Computed values

| compound | space group | system | theory | remark | result |
|---|---|---|---|---|---|
| amorphous Si3N4 surface with 4.3 NH2 nm⁻² and 4.3 NH nm⁻² | - | reaction [C5HF6O2]* + RuO4 → [C5HF6O2]O2RuO2* at a full inhibitor layer of hexafluoroacetylacetone (enol) (bound by Hhfac + NH2* → C5HO2F6* + NH3; 1.7 per nm²), 1.16 nm² cell | optB88-vdW//r2SCAN+rVV10 | not checked against measurements; its edge-sharing tetrahedra may be unusually reactive; its electronic state is in doubt; one patch of a glass that a learned potential made; the slab has a lower form | energy change of reaction from isolated reactants to adsorbed products -0.91 eV |
| pristine amorphous HfO2 | - | reaction [C4H9S]* + MoO2Cl2 → Cl* + [C4H9S]MoO2Cl at a full inhibitor layer of butanethiol (bound by BuSH → C4H9S* + H*; 0.8 per nm²), 1.19 nm² cell | optB88-vdW//r2SCAN+rVV10 | not checked against measurements; in the adsorbed product the ligand only bridges to the surface; one patch of a glass that a learned potential made | energy change of reaction from isolated reactants to adsorbed products -1.72 eV |
| alpha-Al2O3 | - | Ge_Al–Cl_O center, charge 0, atom: Al with 5 O at 1.79 to 2.01 Å and 1 Cl at 2.13 Å, 2.1 Å from the defect | DFT-r2SCAN | - | ground-state partial charge on aluminum from Bader analysis 2.50 e; Bader charge difference Δq of Al (defective minus pristine crystal) -0.02 e |
| gas-phase dissociative electron attachment e⁻ + WO2(NEtMe)2 → WO2(NEtMe)⁻ + NEtMe | - | - | ωB97M-V//ωB97X-D3(BJ) | not checked against measurements | minimum energy thermochemically required for the reaction at 0 K 1.98 eV |
| a 5-atom Nb cluster on Ru(0001) | - | lowest form found, unreacted with the surface | r2SCAN+rVV10 | this method missed its lab check | island binding energy per atom with respect to well-separated adatoms (> 0 if bound) -0.18 eV; reaction energy for cluster(N) → cluster(N−1) + isolated adatom, all adsorbed -0.24 eV; formation energy per atom relative to the bulk metal 0.07 eV; cluster binding energy per atom with respect to atoms in vacuum (> 0 if bound) 6.69 eV; binding energy relative to separate adsorbed clusters of 3 and 2 atoms (positive if bound) -0.38 eV |
| SiGe (F-43m) with Al replacing 0.926% of the Ge atoms (2.2×10²⁰ cm⁻³) | - | ordered alloy, periodic array of neutral dopants, at the undoped r2SCAN lattice, no spin-orbit coupling | DFT-r2SCAN | not checked against measurements | ΔEV on doping (host-core aligned) 0.036 eV; spectral weight retained by the valence band edge 98 %; Al character of the VBM 0.8 %; conduction-band shift ΔEc relative to the undoped crystal, aligned at the host cores 0.015 eV; conduction-band-edge spectral weight after doping 99 %; Al character of the CBM 0.2 % |
| gas-phase oxidative addition Ir(C2H4)Cp + CH3OH → IrH(C2H4)(CH3O)Cp | - | - | ωB97X-D3(BJ) | - | Ir partial charge in the first reactant (Hirshfeld scheme) 0.16 e; length of the reacting O–H bond in the second reactant 0.96 Å; Mayer bond order of the reacting O-H bond in the second reactant 0.98; Hirshfeld charge of the oxygen atom in the second reactant -0.26 e |
| a-SiO2 with a surface Si-CH3 concentration of 4.1 × 10¹⁴ cm⁻² | - | etch step (*O)3Si(CH3) + HF(g) + NH3(g) → (*O)3SiF + CH4(g) + NH3(g) (HF replacing CH3, with NH3 as the proton's relay), at the Si that starts bonded to O at 1.62, O at 1.64, O at 1.67 and C at 1.85 Å, whose 1.85 Å bond breaks, 1.45 nm² cell | r2SCAN+rVV10 | not checked against measurements; one patch of a glass that a learned potential made; one site of one small amorphous model | co-adsorption energy of the two reactant molecules (negative if bound) -1.14 eV |
| Ta2N | P-3m1 | randomly placed C atoms on N sites, 12.1 per 100 lattice sites, or 36% of the N sites, atoms at rest, averaged over directions | PBEsol + Kubo-Greenwood | not checked against measurements; the extrapolation to zero broadening is over 20% unsure; may be somewhat high, as the method gives the perfect crystal a resistivity too | residual electrical resistivity 5.4 micro-ohm cm; residual resistivity per unit defect concentration 0.45 μΩ cm per % of sites |
| (-111) surface of β-ZrF4 | - | reaction Zr* + F* + CH4(g) → Zr(CH3)* + HF(g) at a top Zr atom (originally bonded to 6 F), 1.80 nm² cell | ωB97M-V//r2SCAN+rVV10 | not checked against measurements | ΔE_rxn for the ligand-uptake step 2.45 eV |
| diamond cubic Si | Fd-3m | Au on Si's site next to C on Si's site, net spin 0 μB at charge +1 and 1 μB at charge 0 | HISS | such values missed their lab check | structural relaxation energy of the q = +1 state from the atomic positions of the q = 0 state 0.12 eV; Huang–Rhys factor in charge state +1, starting from the geometry of charge state 0 5.8; effective vibrational quantum ħΩ at charge +1 along the generalized coordinate Q between charge states +1 and 0 21 meV; structural relaxation energy of the q = 0 state from the atomic positions of the q = +1 state 0.13 eV; Huang–Rhys factor in charge state 0, starting from the geometry of charge state +1 6.0; effective vibrational quantum ħΩ at charge 0 along the generalized coordinate Q between charge states +1 and 0 21 meV |
| Pt | Fm-3m, #225 | freestanding 1.25-nm-diameter nanowire oriented along the [100] direction, 32 atoms per repeat, 300 K, current along the wire | r2SCAN on rescaled PBEsol geometries | not checked against measurements | ballistic Landauer conductance at μ − EF = -0.2 eV 15.1 G₀; ballistic Landauer conductance at μ − EF = -0.1 eV 15.5 G₀; ballistic Landauer conductance at μ − EF = +0.1 eV 18.6 G₀; ballistic Landauer conductance at μ − EF = +0.2 eV 15.7 G₀ |
| CO2 on the (211) surface of iridium | - | - | r2SCAN+rVV10//rev-vdW-DF2 | the same calculation in rev-vdW-DF2 missed its lab check | adsorption energy ΔE_ads (exothermic negative) -0.79 eV; formation energy relative to H2O(g), CH4(g) and H2(g) 1.53 eV |
| amorphous In-Ga oxide (In:Ga = 1:1) | - | O atom (of a hydroxyl; neighbours Ga at 2.04 Å (which has 5 O), In at 2.09 Å (6 O); H at 0.982 Å; 0.98 Å from the defect) at interstitial H (charge +1; as a hydroxyl; nearest metals In at 2.7 Å, Ga at 2.7 Å, In at 2.7 Å, Ga at 2.8 Å and In at 2.9 Å) | DFT-r2SCAN | such values missed their lab check; a learned potential made the glass; includes a lasting rearrangement of the glass | ¹⁷O NMR quadrupolar coupling parameter C_Q -5.45 MHz; EFG asymmetry parameter η 0.84 |
| bare Ru(0001) vs. methylated a-SiO2 as a SiOCH model (2.8 nm⁻² Si-CH3, 1.4 nm⁻² OH) | - | initial uptake of (1,3-cyclohexadiene)(p-cymene)ruthenium after the inhibitor (dimethylamino)trimethylsilane (100 Pa; a layer with a one-molecule gap in each cell wherever it stays, which leaves SiOCH with none), precursor at 10 Pa | transition-state theory on r2SCAN+rVV10 (no better than guessing on published processes) | this method missed its lab check on sticking probabilities; first steps on ideal surfaces, not a film's selectivity; one patch of a glass that a learned potential made; the limits are for a further step that takes 1 s or no time; the slab may have a lower form; this approach missed its lab check on selectivity; uptake on Ru(0001) may be too high; uptake on SiOCH may be too low | lower limit of the common logarithm of the Ru(0001)-to-SiOCH uptake-rate ratio at 150 °C 8.4; lower limit of the common logarithm of the Ru(0001)-to-SiOCH uptake-rate ratio at 250 °C 8.2; lower limit of the common logarithm of the Ru(0001)-to-SiOCH uptake-rate ratio at 350 °C 3.7; upper limit of the log10 uptake-rate ratio Ru(0001)/SiOCH at 150 °C 13.7; upper limit of the log10 uptake-rate ratio Ru(0001)/SiOCH at 250 °C 15.0; upper limit of the log10 uptake-rate ratio Ru(0001)/SiOCH at 350 °C 15.8 |
| single Ni adatom on the Si-terminated surface of the MnP-type NiSi(011) slab | - | ideal cut, lowest-energy termination | RPBE + transition-state theory with r2SCAN vibrations | the same calculation in r2SCAN missed its lab check on pure metals' adatoms | log10 of the defect diffusion coefficient in cm²/s at 300 °C perpendicular to [100] -7.3; log10 of the surface diffusion coefficient for mass transport times layer thickness, δD_s in cm³/s, at 100 °C across [100] for the stoichiometric crystal -31.4; log10 of the surface diffusion coefficient for mass transport times layer thickness, δD_s in cm³/s, at 300 °C across [100] for the stoichiometric crystal -24.0; log10 of the surface diffusion coefficient for mass transport times layer thickness, δD_s in cm³/s, at 400 °C across [100] for the stoichiometric crystal -22.0 |
| aqueous [In(C2H8N2)(H2O)4]³⁺ | - | octahedral, singlet, ligand bound by 2 amine N; ligand, in any protonation state: ethylenediamine | ωB97M-V/SMD//B3LYP-D4 with no outer waters | - | HOMO energy -11.427 eV; ε_LUMO (orbital may be diffuse) -0.068 eV; continuum-model energy of solvation -1839.3 kJ mol⁻¹; dipole moment μ about the centre of mass 5.47 D |
| a-InGaZnO4 at a low density of 4.75 g/cm³ | - | H atom (neighbours Ga at 1.62 Å (which has 3 O), Zn at 1.92 Å (4 O); nearest O at 2.48 and 2.65 Å) at an O vacancy holding two H (charge +2; as one H on metal and a hydroxyl; the missing O was bonded to 2 In, 1 Ga and 1 Zn; nearest metals Zn at 2.0 Å, Ga at 2.1 Å, In at 2.6 Å, In at 2.7 Å and Ga at 3.3 Å) | HSE06 on r2SCAN geometries | such values missed their lab check, which had only other elements; a learned potential made the glass | ²H quadrupole coupling C_Q (eQV_zz/h) 0.073 MHz; EFG asymmetry parameter η 0.20 |
| gas-phase dissociative electron attachment e⁻ + WF5(OtBu) → WF4(OtBu)⁻ + F | - | - | r2SCAN-D4//ωB97X-D3(BJ) | not checked against measurements | minimum energy thermochemically required for the reaction at 0 K 4.03 eV |
| Sc3TlB | Pm-3m, #221 | r2SCAN structure | r2SCAN with spin–orbit coupling + Boltzmann transport with a constant mean free path | the same calculation in r2SCAN missed its lab check | apparent Hall density at T = 295 K based on the magnitude of the average RH 1.14 ×10²² cm⁻³; Hall mobility at 295 K normalized to a 1 nm mean free path 2.76 cm²/(V s) |
| gas-phase reaction BMe2(NEtMe) → BHMe2 + MeN=CHMe | - | - | transition-state theory on PBE0-D3(BJ) | not checked against measurements | log10 k∞ (s⁻¹) at 200 °C -12.3; log10 k∞ (s⁻¹) at 300 °C -7.8; log10 k∞ (s⁻¹) at 400 °C -4.7 |
| an isolated pair of neutral Sr and W atoms | - | lowest electronic state found, head-on collision, by centre-of-mass energy | scalar-relativistic CCSD(T) | not checked against measurements | minimum interatomic separation R_min in a collision at 300 eV 0.941 Å; minimum interatomic separation R_min in a collision at 1000 eV 0.695 Å |
| gaseous VO2 | - | name: vanadium dioxide | r2SCAN-D4//ωB97X-D3(BJ) | not checked against measurements; the double hybrid and the other functionals disagree | IE_v 8.90 eV |
| interstitial H solute at the θ-CuAl2 symmetric tilt grain boundary with boundary plane (101) and tilt axis [010] | - | 1.08 solute atoms per nm² | PBEsol + Landauer transport | the same calculation in r2SCAN missed its lab check on pure metals' clean boundaries; a lower structure of the clean boundary exists | additional specific resistance due to the solute 0.048 fΩ m²; ASR (area-specific resistance) 0.686 fΩ m²; 1 − T̄ (T̄ = mean electron transmission probability) 41.0 %; Landauer–Büttiker conductance per unit area 0.5968 ×10¹⁵ S/m² |
| Mg/Si co-substituted GaN in the layered hexagonal phase, kept flat, with cation-site fractions of 12.5% and 12.5%, respectively | - | stress-free, one quasi-random Ga36Mg6Si6N48 cell | r2SCAN+rVV10 | - | mean net Bader charge of Ga 1.70 e; mean net Bader charge of Si 3.12 e; mean net Bader charge of Mg 1.71 e; mean net Bader charge of N -1.88 e |
| a-In–Ga–Zn–O with cation ratio In:Ga:Zn = 2:1:3 | - | In atom (bonded to 6 O; 3.44 Å from the defect) at interstitial H (charge -1; as a hydroxyl; nearest metals Zn at 2.4 Å, Zn at 2.6 Å, In at 2.7 Å, In at 2.7 Å and Zn at 2.8 Å) | DFT-r2SCAN | such values missed their lab check, which had only other elements; a learned potential made the glass; it may ionize in a larger cell; metals trap two of the electrons, and in HSE06 such forms are almost never as stable as charge +1; includes a lasting rearrangement of the glass | ¹¹⁵In quadrupolar coupling constant C_Q 135 MHz; EFG asymmetry parameter η 0.14 |
| bare Mo(110) surface | - | reaction ZnEt2 → C4H9Zn* + H* (by C-H scission; ZnEt2 = diethylzinc) at a full inhibitor layer of aniline (bound by aniline → C6H6N* + ½ H2; 2.6 per nm²), 1.54 nm² cell | r2SCAN+rVV10 | the inhibitors move aside, over an unknown barrier | Bader charge of the reacting Mo atom at the transition state 0.70 e; Bader charge of the reacting C atom at the transition state -0.44 e; Bader charge of the reacting H atom at the transition state -0.20 e |
| Hf0.5Zr0.5O2 (polar orthorhombic, Pca2_1) with Al on 6.25% of cation sites and O-site vacancies of which 1.56% of O sites are compensating and 1.56% uncompensated | - | stress-free, one quasi-random Hf15Zr15Al2O62 cell, uniform polarization reversal with oxygen crossing the cation planes, through Pbcm | r2SCAN+rVV10 | this method missed its lab check; real films switch at far lower fields | intrinsic Ec from the steepest slope of the path (forward) 16.2 MV/cm; backward intrinsic coercive field (maximum-slope estimate from the switching path) 14.3 MV/cm |
| dipolar dissociation (DD) channel e⁻ + CFCl2 → F⁻ + [CCl2]⁺ + e⁻ (gas phase) | - | - | PBE0-D3(BJ)//ωB97X-D3(BJ) | not checked against measurements | minimum energy thermochemically required for the reaction at 0 K 10.09 eV |
| monoclinic Ga2O3 | - | Ga_i–C_O center, charge +1, at a 3-fold site of O and a 4-fold site of Ga, C1 but nearly Cs symmetry | RPBE at r2SCAN's lattice | - | average distance between the defect C atom and 2 neighboring Ga atoms 1.850 Å |
| pristine TiN (100) facet | - | P atom (bonded to 3 H, and to Ti of the surface) of intact adsorbed PH3, coverage 0.86 per nm² | r2SCAN+rVV10 | - | r(P-H) 1.42 Å; distance from adsorbate P to the bonded surface Ti atom 2.63 Å; height h above the top non-H atom of the adsorbate-free slab 2.5 Å |
| F on O's site in a stack of orthorhombic Hf0.5Zr0.5O2 between TiN(111) electrodes | - | 1.4 Å from the electrode's outer plane at interface 2, at a site bonded to 2 Hf + 3 Ti, 6.3×10¹³ per cm² | LAK | one site in one model; the defect moves or rebonds away from this site; the oxide holds a little charge at the Fermi level; only its sign was checked against measurements | electron Schottky barrier shift (positive if the effective work function rises) -0.01 eV |